Calculated properties

According to r²SCAN on HSE06 geometries, the Fe$_\text{Zr}$ defect in m-ZrO$_2$ (charge +2, spin 3, about C1 symmetry, nucleus: O with 1 Fe at 1.80 Å and 2 Zr at 2.18 to 2.21 Å, 1.8 Å from the atom with the most spin) has a ¹⁷O quadrupole coupling constant of -4.06 MHz and a spin density integrated over the atom's Voronoi cell of 0.184 electrons.
At the r²SCAN+rVV10 level, a Mg monomer on Cu(100) shows a d$_{min}$(adatom–Cu) at the lowest-energy adsorption site of 2.61 Å, an elevation above the unadsorbed surface's outermost atom at the energetically lowest site of 1.93 Å, a Bader charge at the most stable site of 1.09 e and an absolute Hirshfeld spin moment of the adatom at its most stable site of 0.00 μ_B.
At the HSE06 on r²SCAN geometries level, an O atom (bonded to 3 In and 1 Zn; 3.48 Å from the defect) at interstitial H (charge -1; as a hydroxyl; nearest metals In at 2.6 Å, In at 2.6 Å, In at 2.6 Å, In at 2.7 Å and In at 3.4 Å) in amorphous indium gallium zinc oxide with an atomic ratio of In:Ga:Zn = 10:1:1 (remark: such values missed their lab check; a learned potential made the glass; it may ionize in a larger cell; metals trap two of the electrons, and in HSE06 such forms are almost never as stable as charge +1) shows a ¹⁷O quadrupole coupling constant (C_Q) of 1.92 MHz.
At the CCSD(T)//ωB97X-D3(BJ) level, the gas-phase ion-pair formation e⁻ + GaMeI2 → GaMeI⁺ + I⁻ + e⁻ (remark: not checked against measurements) shows a thermochemical threshold at 0 K of 6.82 eV.
At the harmonic transition-state theory on optB88-vdW//rev-vdW-DF2 level, the loss of one H atom from adsorbed C$_2$H$_6$ to the Ru(0001) surface, leaving C$_2$H$_5$* and H* (remark: the same calculation in rev-vdW-DF2 missed its lab check on barriers) shows a decadic logarithm of the forward rate coefficient in s⁻¹ at 200 °C of 6.1, a decadic logarithm of the forward rate coefficient in s⁻¹ at 300 °C of 7.2, a decadic logarithm of the forward rate coefficient in s⁻¹ at 400 °C of 8.0, a log10(k$_{rev}$/s⁻¹) at 300 °C, per site at unit coverages of 6.6 and a base-10 logarithm of the reactive sticking coefficient at 300 °C of -4.4.
At the DD-PBE0 on HSE06 geometries level, the In$_\text{Hf}$ defect in monoclinic HfO$_2$ (charge +1, spin 1, about C1 symmetry, nucleus: In with 7 O at 2.08 to 2.50 Å, part of the defect, 2.21 Å from the atom with the most spin) (remark: a lower, rearranged state exists; the sign means little, as η is near 1) shows an indium-115 quadrupole coupling constant eQV_zz/h of 124 MHz.
At the r²SCAN on HSE06 geometries level, the B$_\text{C}$ defect in 3C-SiC [No. 216] (3C polytype, charge +1, spin 1, about C3v symmetry, nucleus: B with 4 Si at 1.93 to 2.02 Å, part of the defect and with the most spin) (remark: the ground state is unsure; in a test radical the isotropic part was over 25% off the all-electron value) shows an isotropic ¹¹B hyperfine coupling constant of 25.9 MHz and an axial part b of the boron-11 hyperfine tensor (where A∥ = a + 2b) of -10.0 MHz.
According to DFT-HSE06, the Nb$_\text{Si}$ defect in β-Si$_3$N$_4$ [No. 176] (M$_{tot}$ = 2 μ_B at q = -1, M$_{tot}$ = 1 μ_B at q = -2) has a transition level ε(1-/2-) measured from the VBM of 5.14 eV and a transition level ε(1-/2-) measured down from the CBM of 0.63 eV.
According to HSE06 on r²SCAN geometries, an O atom (bonded to 1 In, 2 Ga and 1 Zn; 2.53 Å from the defect) at an O vacancy holding one H (charge +1; as H on metal; the missing O was bonded to 1 In and 2 Zn; nearest metals Zn at 1.8 Å, In at 2.2 Å, Zn at 2.3 Å, In at 2.8 Å and Ga at 3.1 Å) in amorphous InGaZnO4 (cooled at 270 K/ps) (remark: such values missed their lab check; a learned potential made the glass; includes a lasting rearrangement of the glass) has a ¹⁷O quadrupole coupling constant (C_Q) of 1.75 MHz.
At the ωB97M-V/SMD//B3LYP-D4 with no outer waters level, the aqueous conversion of [Cu(C2H3N3)(H2O)2]⁺ (distorted T-shaped, singlet, ligand bound by 1 ring N, protonated at ring N) to [Cu(C2H3N3)(H2O)2]⁺ (T-shaped, singlet, ligand bound by 1 ring N, protonated at ring N) (ligand, in any protonation state: 1,2,4-triazole) (remark: not checked against measurements) shows a standard free energy change ΔG° at 25 °C of 5.3 kJ mol⁻¹.
At the transition-state theory on HSE06-D3(BJ)//r²SCAN+rVV10 with a ωB97M-V cluster correction level, the reaction O-H* + SiMeCl3 → O-SiMeCl2* + HCl (first ligand exchange) on (101) surface of α-cristobalite SiO$_2$ with 4.9 Q³ silanols per nm² (1.63 nm² supercell) (remark: r2SCAN+rVV10 missed its lab check on barriers) shows a log10 of the pseudo-first-order rate constant (s⁻¹) for reaction of a free site with the gas at 1 Torr and 100 °C of -4.4, a log10 of the pseudo-first-order rate constant (s⁻¹) for reaction of a free site with the gas at 1 Torr and 200 °C of -3.4, a log10 of the pseudo-first-order rate constant (s⁻¹) for reaction of a free site with the gas at 1 Torr and 300 °C of -2.7, a log10 of the pseudo-first-order rate constant (s⁻¹) for reaction of a free site with the gas at 1 Torr and 400 °C of -2.3, a log_10 k(100 °C) for barrier crossing by the adsorbed reactant (k in s⁻¹) of 0.0 and a log_10 k(200 °C) for barrier crossing by the adsorbed reactant (k in s⁻¹) of 2.4.
At the RPBE level, Sn in bcc Mo (at the Σ13 (510)[001] STGB) (areal solute density 1.32 atoms/nm²) (remark: the same calculation in r2SCAN missed its lab check) shows a minimum segregation energy over all sites, relative to the most stable bulk Mo site (negative if bound) of -1.18 eV.
According to RPBE//r²SCAN+rVV10, the etch step F2(g) → 2 F (together on a further Si), with the surface's Si-Si and Si-H parted (the first reaction of F2 near the Si-Si dimer bond of (*Si)2(*SiH)SiF) on Si(100)-(2×1) passivated with one H per dimer atom (two per dimer) (1.18 nm² surface cell) (remark: r2SCAN+rVV10 missed its lab check on barriers; another bond may react more easily; other bonds change too; the saddle may be that of another motion) has an activation energy of the reverse reaction of 6.66 eV.
According to harmonic transition-state theory on r²SCAN+rVV10//rev-vdW-DF2, the reaction SiH2CH3* → SiHCH3* + H* on Sc/Si-terminated ScSi(010) (axes c < a < b) (remark: the same calculation in rev-vdW-DF2 missed its lab check on barriers; the program warned about an electronic state) has a decadic logarithm of the forward rate coefficient in s⁻¹ at 200 °C of 9.8, a decadic logarithm of the forward rate coefficient in s⁻¹ at 300 °C of 10.3, a decadic logarithm of the forward rate coefficient in s⁻¹ at 400 °C of 10.6 and a log10(k$_{rev}$/s⁻¹) at 300 °C, per site at unit coverages of 9.2.
At the rev-vdW-DF2 level, CCHCHCCCO* → CCHCHCC* + CO* on Ir(211) (remark: this method missed its lab check) shows an E$_a$ from the adsorbed reactant of 0.26 eV.
At the r²SCAN+rVV10 level, one H2 molecule on free-standing monolayer h-BN with a divacancy (in its physisorption well) (remark: the molecule can also react with the sheet) shows a distance d$_{CM}$ along the surface normal from the sheet's mid-plane to the centre of mass of 2.82 Å, a lateral distance of the center of mass from the defect center of 0.22 Å, an acute angle between the molecule's axis and the sheet's normal of 33 degrees, a q$_{Bader}$(molecule) of 0.00 e, a distance between the closest pair of molecule H and sheet N atoms of 2.89 Å and a distance between the closest pair of molecule H and sheet B atoms of 3.32 Å.
At the DFT-r2SCAN level, a Zn atom (bonded to 4 O; 3.83 Å from the defect) at an O vacancy (charge 0; the missing O was bonded to 3 In and 1 Zn; nearest metals Zn at 1.9 Å, In at 2.1 Å, In at 2.2 Å, In at 2.7 Å and Zn at 3.3 Å) in amorphous In-Zn oxide (In:Zn = 1:1) (remark: not checked against measurements; a learned potential made the glass; the structure isn't a minimum in HSE06; it may ionize in a larger cell; with the core hole its sign may differ) shows an initial-state ΔBE(Zn 1s) vs. the Zn mean in the defect-free film of 0.01 eV and an initial-state ΔBE(Zn 1s) vs. the same atom without the defect of 0.04 eV.
According to r²SCAN with a full core hole, an O atom (neighbours Zn at 1.87 Å (which has 4 O), Zn at 1.99 Å (4 O), In at 2.03 Å (4 O)) in amorphous indium gallium zinc oxide with an atomic ratio of In:Ga:Zn = 4:2:3 (defect-free, melt-quenched sample 3, broadened by 1 eV, energy scale aligned to the experimental peak of ZnO) (remark: not checked against measurements; a learned potential made the glass) has a X-ray absorption cross-section σ at O K-edge peak 1 of 3 of 0.87 Mb, an O K-edge absorption cross section at the 2nd of 3 peaks of 0.72 Mb and a peak absorption cross section σ$_{peak}$ at the oxygen K edge (3rd peak out of 3) of 0.42 Mb.
At the r²SCAN+rVV10 level, a C atom (bonded to 3 H and N) of intact adsorbed HNEtMe on bare NiSi(010), in the setting Pnma, whose b is the shortest axis (coverage 0.89 per nm²) (remark: the thin slab distorts; the surface is metastable, as it has a lower form) shows a r(C-H) of 1.09 Å, a r(C-N) of 1.48 Å and a height above the topmost non-hydrogen atom of the adsorbate-free surface of 2.7 Å.
According to DFT (LDA), polar orthorhombic (Pca2_1) HfO$_2$, Zr on 50% of cation sites, dopants filling adjacent cation planes in turn, planes normal to the polar phase's c axis (fully relaxed Hf$_{16}$Zr$_{16}$O$_{64}$ supercell, single-domain, x_1 along the long axis and x_3 along P, with P referenced to fluorite) (remark: not checked against measurements) has a d$_{33}$ of -3.0 pm/V, a d$_{31}$ of -1.1 pm/V, a d$_{32}$ of -2.3 pm/V, a d$_{15}$ of -1.8 pm/V, a d$_{24}$ of 8.2 pm/V and an effective d33,f of a film clamped by its substrate, along c of -4.13 pm/V.
According to RPBE//rev-vdW-DF2, atomic Co adsorbed on Si-terminated CoSi2(111) precovered with 16.1 Si per nm² (1.12 nm² cell) (remark: the same calculation in rev-vdW-DF2 missed its lab check on clean surfaces) has a formation energy referenced to solid Co of 0.37 eV and an adsorption energy relative to that on the clean surface (positive = destabilized) of 0.75 eV.
At the ωB97M-V//ωB97X-D3(BJ) level, bond cleavage in gaseous RuF2(OH)⁻ yielding RuF(OH)⁻ and a neutral F atom (remark: not checked against measurements; a ground state's spin is unsure) shows a D(0 K) of 4.16 eV.
According to rev-vdW-DF2, an ordered monolayer of the alcohol C12H26O (R-OH → RO* + H*, R = dodecyl, H* on a surface anion) on bare anatase TiO2(101) (2.58 molecules per nm², 1 per cell) (remark: not checked against measurements; protons moved, so the layer isn't quite the equation's product) has an energy change per molecule on reaction of the gas with the uncoated surface (negative if energy is released) of -1.88 eV and an area-normalized reaction energy with respect to the uncoated substrate and the vapor (negative values favorable) of -4.9 eV/nm².
At the transition-state theory on r²SCAN+rVV10 level, the reaction Mo(C6H6)2 → Mo(C6H6)* + C6H6 on a-WO$_3$ with 4.1 OH/nm² (W native oxide model) (A = 1.46 nm², P = 10 Pa) (remark: this method missed its lab check on sticking probabilities; a lower path may exist; a structure isn't fully relaxed; an upper limit; from a constrained structure, not a true saddle; may be too low, as electrons probably enter the slab's coarsely sampled conduction band; one patch of a glass that a learned potential made; with estimated vibrations) shows a log10 of the reaction probability at 250 °C of -3.0.
According to ωB97X-D3(BJ), gaseous PtBr⁻ (singlet, anion of: platinum monobromide) has a stockholder (Hirshfeld) charge on Pt of -0.53 e and a stockholder (Hirshfeld) charge on Br of -0.47 e.
According to rev-vdW-DF2, the reaction CCCHCHCC* → CHCHCC* + C2* on Si/Ti-terminated C54-TiSi2(131) (axes a < b < c) (remark: not checked against measurements) has an energy change of the surface reaction, each species adsorbed on its own of 0.14 eV.
At the optB88-vdW//rev-vdW-DF2 level, surface decomposition of SiCl$_2$I* to SiCl$_2$* + I* on the Si termination of NiSi$_2$(111) (remark: the same calculation in rev-vdW-DF2 missed its lab check) shows an E$_a$ from the adsorbed reactant of 0.77 eV.
At the r²SCAN with semicore states level, the 42 Zn atoms in amorphous In-Ga-Zn oxide (In:Ga:Zn = 1:3:6) (defect-free, quenched sample 3) (remark: such values missed their lab check; a learned potential made the glass) shows a ⁶⁷Zn C_Q magnitude averaged over all sites of 25.3 MHz, a ⁶⁷Zn QCC C_Q (mean magnitude over the 36 atoms with oxygen coordination number 4) of 23.0 MHz and a ⁶⁷Zn QCC C_Q (mean magnitude over the 4 atoms with oxygen coordination number 5) of 29.2 MHz.
According to ωB97X-D3(BJ), the gas-phase RhF$_6$ + SiH$_3$ abstraction product complex before separation into RhF$_5$ and SiH$_3$F (triplet spin state) has a relative entropy at 298 K and 1 bar (vs. separated reactants) of -129.3 J/(mol K), a Hirshfeld partial charge summed over the first reactant's atoms of -0.29 e and a total spin population on the atoms of the first reactant of 2.00.
According to TASK, interstitial H near the interface of SiO2 on Si(001) under 1.5% biaxial compression (site in a-SiO$_2$ at 5.7 Å from interface no. 1, bound to 1 O in the +1 state and to 1 Si in the -1 state) (remark: one site in one model; one charge is only metastable; the same calculation in HSE06 missed its lab check) has a thermodynamic transition level ε(+1/0) relative to the Si valence band maximum of 1.16 eV and a thermodynamic transition level ε(0/-1) relative to the Si valence band maximum of -0.10 eV.
According to transition-state theory on rev-vdW-DF2//r²SCAN+rVV10, the reaction RuO4 → RuO3* + O* at a full inhibitor layer of benzenethiol (bound by PhSH → C6H5S* + ½ H2; 2.8 per nm²), less one molecule per cell, on pristine TiN(100) (A = 1.78 nm², P = 10 Pa) (remark: not checked against measurements; from a constrained structure, not a true saddle; other bonds change too; the inhibitors move aside, over an unknown barrier; with estimated vibrations) has a common logarithm of the net per-site reaction rate in s⁻¹ at 150 °C, competition from other reactions ignored of 4.3, a common logarithm of the net per-site reaction rate in s⁻¹ at 250 °C, competition from other reactions ignored of 4.3 and a common logarithm of the net per-site reaction rate in s⁻¹ at 350 °C, competition from other reactions ignored of 4.2.
According to r²SCAN+rVV10, the reaction O-H* + WCl5 → O-WCl4* + HCl at a full inhibitor layer of (dimethylamino)trimethylsilane (bound by SiMe3(NMe2) + H* → SiC3H9* + C2H7N; 2.7 per nm²), less one molecule per cell, on amorphous Al$_2$O$_3$ with 7.2 OH per 100 Å² of surface (1.11 nm² supercell) (remark: an unconfirmed saddle; one patch of a glass that a learned potential made; the slab has a lower form) has a transition-state H–Cl distance (reacting atoms) of 1.37 Å, a transition-state W–O distance (reacting atoms) of 1.73 Å, a transition-state O–H distance (reacting atoms) of 1.55 Å and a transition-state W–Cl distance (reacting atoms) of 3.81 Å.